r²SCAN gives C14 TaCo2 a nearest neighbours (Co–Co) of 2.34 Å and a nearest neighbours (Ta–Co) of 2.75 Å.

r2SCAN+rVV10 gives CsGdZnSe3 (Cmcm, No. 63) a nearest neighbours (Zn–Se) of 2.43 Å, a nearest neighbours (Gd–Se) of 2.88 Å and a nearest neighbours (Cs–Se) of 3.61 Å.

r²SCAN gives KSrPO4 (Pnma, No. 62) a nearest neighbours (P–O) of 1.54 Å, a nearest neighbours (Sr–O) of 2.57 Å and a nearest neighbours (K–O) of 2.66 Å.

r²SCAN gives zircon-type YbVO4 a nearest neighbours (V–O) of 1.71 Å and a nearest neighbours (Yb–O) of 2.26 Å.

r2SCAN+rVV10 predicts that SrGaAlTe4 (P4/nbm) has a nearest neighbours (Al–Te) of 2.63 Å, a nearest neighbours (Ga–Te) of 2.64 Å and a nearest neighbours (Sr–Te) of 3.49 Å.

r²SCAN gives CsTa(PO4)2 (C2/m) a nearest neighbours (P–O) of 1.48 Å, a nearest neighbours (Ta–O) of 1.94 Å and a nearest neighbours (Cs–O) of 3.17 Å.

r²SCAN gives Th2AlH4 (I4/mcm, No. 140) a nearest neighbours (H–H) of 1.95 Å, a nearest neighbours (Th–H) of 2.31 Å and a nearest neighbours (Al–H) of 3.07 Å.

r²SCAN gives CaF2-type UN2 a nearest neighbours (U–N) of 2.28 Å.

r2SCAN+rVV10 predicts that Sc2O2BrCl (Pmm2, No. 25) has a nearest neighbours (Sc–O) of 2.07 Å, a nearest neighbours (Sc–Cl) of 2.51 Å and a nearest neighbours (Sc–Br) of 2.64 Å.

r²SCAN predicts that Dy2S3 (Pnma) has a nearest neighbours (Dy–S) of 2.74 Å.

r²SCAN gives TiO(SO4) (Pnma) a nearest neighbours (S–O) of 1.46 Å and a nearest neighbours (Ti–O) of 1.78 Å.

r2SCAN+rVV10 predicts that rock-salt HgTe has a nearest neighbours (Hg–Te) of 3.02 Å.

r2SCAN+rVV10 predicts that RbFeSe2 (C2/c, No. 15) has a nearest neighbours (Fe–Se) of 2.36 Å and a nearest neighbours (Rb–Se) of 3.51 Å.

r²SCAN gives LiYbO2 (I4_1/amd, No. 141) a nearest neighbours (Li–O) of 2.20 Å and a nearest neighbours (Yb–O) of 2.20 Å.

r²SCAN gives Li2BeSiO4 (Pc, No. 7) a nearest neighbours (Si–O) of 1.63 Å, a nearest neighbours (Be–O) of 1.64 Å and a nearest neighbours (Li–O) of 1.93 Å.

r²SCAN predicts that B4C (Cm, No. 8) has a nearest neighbours (B–C) of 1.43 Å and a nearest neighbours (B–B) of 1.74 Å.

r²SCAN predicts that La6Ni6P17 (I-43m, No. 217) has a nearest neighbours (Ni–P) of 2.21 Å, a nearest neighbours (P–P) of 2.23 Å and a nearest neighbours (La–P) of 2.95 Å.

r²SCAN gives Ba2Cu2Cd2S5 (C2/m, No. 12) a nearest neighbours (Cu–S) of 2.28 Å, a nearest neighbours (Cd–S) of 2.53 Å and a nearest neighbours (Ba–S) of 3.18 Å.

r²SCAN gives PdRuF6 (R-3) a nearest neighbours (Ru–F) of 1.92 Å and a nearest neighbours (Pd–F) of 2.17 Å.

r²SCAN gives TlFe2S3 (P2_1/m, No. 11) a nearest neighbours (Fe–S) of 2.21 Å and a nearest neighbours (Tl–S) of 3.24 Å.

r2SCAN+U predicts that Sr3MnTa2O9 (P-3m1, No. 164) has a nearest neighbours (Ta–O) of 1.91 Å, a nearest neighbours (Mn–O) of 2.11 Å and a nearest neighbours (Sr–O) of 2.84 Å.

r²SCAN gives Pb3ZrTi2O9 (Pmm2, No. 25) a nearest neighbours (Ti–O) of 1.74 Å, a nearest neighbours (Zr–O) of 1.95 Å and a nearest neighbours (Pb–O) of 2.47 Å.

r²SCAN predicts that V4GaC3 (P63/mmc) has a nearest neighbours (V–C) of 1.99 Å and a nearest neighbours (V–Ga) of 2.70 Å.

r²SCAN gives PdP2O6 (Pmna, No. 53) a nearest neighbours (P–O) of 1.50 Å and a nearest neighbours (Pd–O) of 2.00 Å.

r²SCAN gives YF3 (P6_3/m, No. 176) a nearest neighbours (Y–F) of 2.28 Å.

r²SCAN gives Hg3BeS4 (I-42m, No. 121) a nearest neighbours (Be–S) of 2.13 Å and a nearest neighbours (Hg–S) of 2.56 Å.

r2SCAN+U gives Ba2NiRhO6 (Fm-3m, No. 225) a nearest neighbours (Rh–O) of 1.94 Å, a nearest neighbours (Ni–O) of 2.07 Å and a nearest neighbours (Ba–O) of 2.84 Å.

r2SCAN+U gives CsFeF4 (P4/nmm, No. 129) a nearest neighbours (Fe–F) of 1.88 Å and a nearest neighbours (Cs–F) of 3.03 Å.

r²SCAN gives Ba2ZnIrO6 (Fm-3m, No. 225) a nearest neighbours (Ir–O) of 1.94 Å, a nearest neighbours (Zn–O) of 2.11 Å and a nearest neighbours (Ba–O) of 2.86 Å.

r²SCAN gives Ag6RhF12 (R-3, No. 148) a nearest neighbours (Rh–F) of 1.95 Å and a nearest neighbours (Ag–F) of 2.16 Å.

r2SCAN+U predicts that perovskite LuCrO3 has a nearest neighbours (Cr–O) of 1.98 Å and a nearest neighbours (Lu–O) of 2.17 Å.

r²SCAN gives CsAc3F10 (Fm-3m) a nearest neighbours (Ac–F) of 2.44 Å and a nearest neighbours (Cs–F) of 3.11 Å.